First-principles data

Within r²SCAN+rVV10, YCrO3 (space group Pnma) (-0.8% uniaxial strain along [100]) (remark: not the ground state; doubtful: the result may have an error that comes from the set-up or the analysis) is found to have a conduction-band effective mass of 1.47 m_0. Within r2SCAN, Rb2TeCl4I2 (space group I4/m) is found to have a conduction-band effective mass of 0.66 m_0. Within mBJ, Ac2OH4 (space group R-3m) (remark: doubtful) is found to have a conduction-band effective mass of 1.79 m_0. PbK2Br6 (space group I4/m) was studied in LAK, where its conduction-band effective mass equals 0.41 m_0. Within r²SCAN+D3(BJ)-ATM, C9H9NO2 (space group P-1) (-1.2% biaxial strain in the (001) plane) (remark: doubtful) is found to have a conduction-band effective mass of 1.50 m_0. Within WC, Ag2BaSiO3Se (space group Cmm2) (remark: doubtful: the gap is so narrow that the bands may be inverted) is found to have a conduction-band effective mass of 0.29 m_0. Within r2SCAN, CuScBaSe3 (space group Cmcm) (-1.5% uniaxial strain along [100]) is found to have a conduction-band effective mass of 0.66 m_0. Within r2SCAN, InAlGa4Sc2O12 (space group C2) (+2% uniaxial strain along [100]) is found to have a conduction-band effective mass of 0.35 m_0. RbKS5 (space group Cm) (on the lattice of RbKSe5) was studied in PBEsol, where its conduction-band effective mass equals 1.39 m_0. Within GLLB-SC, CuLiRbAs (space group P2_1/m) (+2% biaxial strain in the (001) plane) is found to have a conduction-band effective mass of 0.43 m_0. Within rVV10, C16H24B2P2 (space group P-1) (at 1 GPa) is found to have a conduction-band effective mass of 2.38 m_0. Within PBEsol+D3, Mg6SSeTe4 (space group P3m1) (+1.12% shear strain between [0001] and [11-20]) is found to have a conduction-band effective mass of 0.22 m_0. Within PBEsol, Cu2SrSiS4 (space group I-42m) (remark: doubtful) is found to have a conduction-band effective mass of 0.49 m_0. Within SCAN, AlHgCsCl6 (space group P312) is found to have a conduction-band effective mass of 0.99 m_0. Within TASK, carbon dioxide (CO2) (space group Pbcn) (remark: doubtful) is found to have a conduction-band effective mass of 3.89 m_0. Within LAK, Pb5CdSeTe5 (space group P3m1) is found to have a conduction-band effective mass of 0.16 m_0. Within LDA, AlCdAgTe3 (space group Cm) (+0.8% biaxial strain in the (001) plane) is found to have a conduction-band effective mass of 0.07 m_0. A sheet of CdI2 was studied in r2SCAN, where its conduction-band effective mass equals 0.48 m_0. Within r2SCAN, Mg2YTaO6 (space group R3) is found to have a conduction-band effective mass of 1.82 m_0. Within PBEsol, cesium manganese tribromide (CsMnBr3) (space group P6_3/mmc) (+2% biaxial strain in the (0001) plane, other dimensions held) (remark: not the ground state) is found to have a conduction-band effective mass of 1.42 m_0. BiNS2F6 (space group Cmmm) (+0.75% shear strain between [100] and [010]) was studied in rev-vdW-DF2, where its conduction-band effective mass equals 1.75 m_0. Within r2SCAN, magnesium germanium nitride (MgGeN2) (space group R-3m) is found to have a conduction-band effective mass of 0.41 m_0. Within LDA, hexagonal zinc telluride (space group P6_3mc) (-2.4% biaxial strain in the (10-10) plane) (remark: doubtful: the result may owe much to the strain of another method's geometry) is found to have a conduction-band effective mass of 0.08 m_0. Measurements on unstrained ZnTe (cubic, F-43m) find an electron mass of 0.122 m_e. Within r2SCAN, SrSbAsO6 (space group P312) is found to have a conduction-band effective mass of 0.43 m_0. Within HSE06+D3, C2H4N2O2 (space group P2_1/c) is found to have a conduction-band effective mass of 1.26 m_0. Cd2BaK2S4 (space group C2/m) was studied in v2-sregTM, where its conduction-band effective mass equals 0.31 m_0. GaB3N4 (space group Imm2) was studied in LDA, where its conduction-band effective mass equals 0.56 m_0. Ge3Si3N8 (space group C2) was studied in GLLB-SC, where its conduction-band effective mass equals 0.36 m_0. Within PBEsol+SOC, FeLa2LiO6 (space group R-3) (remark: not the ground state) is found to have a conduction-band effective mass of 1.13 m_0. Ca4Hf3O10 (space group I4/mmm) was studied in LAK, where its conduction-band effective mass equals 0.55 m_0. LiNbO3-type zinc metastannate (space group R3c) (+1.2% uniaxial strain along [1-100]) was studied in HSE06, where its conduction-band effective mass equals 0.23 m_0. C10H4Br2N4S4 (space group P21/c) was studied in TASK, where its conduction-band effective mass equals 1.93 m_0.